First-principles data

formula & space group & case & functional & result \\
\hline
Pt2VSi & P21/m & - & r²SCAN+rVV10 & N(E) within ~0.2 eV of E$_{F}$ 0.659 states/eV per atom \\
rhombohedral Al$_{4}$C$_{2}$Ge & R3m & under an applied pressure of 6 GPa & LDA & N(E) within ~0.2 eV of E$_{F}$ 0.279 states/eV per atom \\
orthorhombic Fe$_{2}$H$_{2}$HfTi & Amm2 & biaxially strained by +1.6% in the (001) plane & GGA-PBEsol & N(E) within ~0.2 eV of E$_{F}$ 0.804 states/eV per atom; spin polarization P close to the Fermi level -8.83 % \\
tetragonal Cu$_{2}$FN & P$\bar{4}$m2 & under an applied pressure of 10 GPa & r²SCAN+rVV10 & N(E) within ~0.2 eV of E$_{F}$ 0.293 states/eV per atom; average Fermi velocity 3.770 10⁵ m/s \\
Cr2MnFe & P4/mmm & - & WC & N(E) within ~0.2 eV of E$_{F}$ 2.390 states/eV per atom; highest spin moment of any atom 0.000 Bohr magnetons \\
SrHgF3 & R3c & - & GGA-PBE & N(E) within ~0.2 eV of E$_{F}$ 0.355 states/eV per atom \\
orthorhombic O$_{4}$TiW & Cmmm & - & GGA-PBEsol & N(E) within ~0.2 eV of E$_{F}$ 0.611 states/eV per atom \\
cubic InNiPd$_{2}$ & F$\bar{4}$3m & under an applied pressure of 4 GPa & LDA & N(E) within ~0.2 eV of E$_{F}$ 0.510 states/eV per atom; average Fermi velocity 5.237 10⁵ m/s \\
B27 SiTi & - & uniaxially strained by -1% along [100] & r²SCAN & N(E) within ~0.2 eV of E$_{F}$ 0.277 states/eV per atom \\
Nb3Mo3C4 & P4mm & - & r²SCAN & N(E) within ~0.2 eV of E$_{F}$ 0.459 states/eV per atom \\
hexagonal Hg$_{2}$La & P6/mmm & biaxially strained by -1% in the (0001) plane & revPBE & N(E) within ~0.2 eV of E$_{F}$ 0.800 states/eV per atom; average Fermi velocity 4.803 10⁵ m/s \\
NiAuMg2 & P4/mmm & +1% biaxial strain in the (110) plane, other dimensions held & optB86b-vdW & N(E) within ~0.2 eV of E$_{F}$ 0.466 states/eV per atom; average Fermi velocity 6.695 10⁵ m/s \\